| Formula | System | Theory | Remark | Result |
|---|---|---|---|---|
| amorphous HfO2 with 6.7 F per nm² | reaction F* + MoO2Cl2 → MoO2FCl2* (bound by one of its O in the place of that F), 1.19 nm² cell, gas at 10 Pa | transition-state theory on HSE06-D3(BJ)//r2SCAN+rVV10 | r2SCAN+rVV10 missed its lab check on sticking probabilities; a lower path may exist; includes a rearrangement of the surface; one patch of a glass that a learned potential made; the slab has a lower form; with estimated vibrations | log10 of the rate constant of the reaction from the adsorbed state in s⁻¹ (250 °C) -2.0 |
| W(110)-(2×1)-O (0.5 ML, threefold hollow sites) | reaction Ru(EtCp)2 → C14H17Ru* + H* (by C-H scission, on the surface's metal atoms; Ru(EtCp)2 = bis(ethylcyclopentadienyl)ruthenium), 1.13 nm² of surface per supercell | RPBE//r2SCAN+rVV10 | not checked against measurements | reaction energy (from the separated reactants to the adsorbed products) 0.94 eV |
| non-crystalline SiO2 with 4.1 surface OH groups per square nanometer | tetrakis(dimethylamido)hafnium adsorbed on a full inhibitor layer of (dimethylamino)dimethyl(octyl)silane (bound by SiMe2(nOct)(NMe2) + H* → SiC10H23* + C2H7N; 2.8 per nm²), less one molecule per cell,, 1.45 nm² of surface per supercell | transition-state theory on rev-vdW-DF2//r2SCAN+rVV10 | not checked against measurements; a better pose may have been missed; one patch of a glass that a learned potential made; the reference layer relaxed to a lower form; the slab has a lower form; with estimated vibrations | Arrhenius activation energy of molecular desorption (250 °C) 0.64 eV; log10 of the rate constant of molecular desorption in s⁻¹ (150 °C) 11.4; log10 of the rate constant of molecular desorption in s⁻¹ (250 °C) 12.9 |
| bare Cu(111) | reaction Ru(PhEt)(Et-chd) → Ru(PhEt)* + Et-chd* (Ru(PhEt)(Et-chd) = (1-ethyl-1,4-cyclohexadiene)(ethylbenzene)ruthenium) at a full inhibitor layer of acetic acid (bound by AcOH → C2H3O2* + ½ H2; 6.7 per nm²), less one molecule per cell,, 1.48 nm² cell, gas at 10 Pa | transition-state theory on optB88-vdW//r2SCAN+rVV10 | not checked against measurements; a surface atom is drawn up, over an unknown barrier; from a constrained structure, not a true saddle; the inhibitors move aside, over an unknown barrier; with estimated vibrations | log10 of the rate constant of the reaction from the adsorbed state in s⁻¹ (250 °C) -10.8 |
| bare (100) face of TiN | reaction Mn(iPr-amd)2 → Mn(iPr-amd)* + iPr-amd* (Mn(iPr-amd)2 = bis(N,N'-diisopropylacetamidinato)manganese) at a full inhibitor layer of aniline (bound by aniline → C6H6N* + ½ H2; 4.5 per nm²), less one molecule per cell,, supercell area 1.78 nm², p_gas = 10 Pa | transition-state theory on rev-vdW-DF2//r2SCAN+rVV10 | not checked against measurements; a surface atom is drawn up, over an unknown barrier; from a constrained structure, not a true saddle; the final products' energy is unknown; the top may be a constrained point on the way into the layer; with estimated vibrations | log10 of the net rate per site in s⁻¹, ignoring competing reactions (150 °C) -56.2; log10 of the net rate per site in s⁻¹, ignoring competing reactions (250 °C) -46.4; log10 of the net rate per site in s⁻¹, ignoring competing reactions (350 °C) -39.7 |
| bare Ru(10-10) surface | reaction [C6H5N]H* + Hf(NMe2)4 → [C6H5N]Hf(NMe2)3* + HNMe2 (Hf(NMe2)4 = tetrakis(dimethylamido)hafnium) at a full inhibitor layer of aniline (bound by aniline → C6H6N* + ½ H2; 3.3 per nm²), 0.92 nm² of surface per supercell | optB88-vdW//r2SCAN+rVV10 | not checked against measurements; its electronic state is in doubt; r2SCAN+rVV10's magnetism here may be an artefact | transition-state energy (relative to the separated reactants) 0.27 eV; reaction energy (from the separated reactants to the adsorbed products) -0.34 eV; reaction energy (from the separated reactants to the separated products) -0.49 eV |